Computed values

Task: estimate the GGA-PBEsol result for Sn2SiC (P3m1).
Answer: min. optical phonon freq. at Γ (imag. as negative) 52.48 cm^-1

Q: What does GGA-PBEsol give for V4Ga2CN (P-3m1)?
A: The volume per atom is 11.5 A^3/atom.

Task: estimate the LDA result for B2 cobalt aluminide (Pm-3m) (+2% biaxial strain in the (111) plane).
Answer: min. optical phonon freq. at Γ (imag. as negative) 316.9 cm^-1

Q: What does LDA give for Ba3Lu4O9 (R32)?
A: The average electron effective mass is 0.48 m0.